1. the gas-phase dissociative ionization e⁻ + AsMe2(iPr) → AsMe(iPr)⁺ + CH3 + 2 e⁻: CCSD(T)//ωB97X-D3(BJ) (remark: not checked against measurements) thermodynamic energy threshold E_thr at 0 K 10.22 eV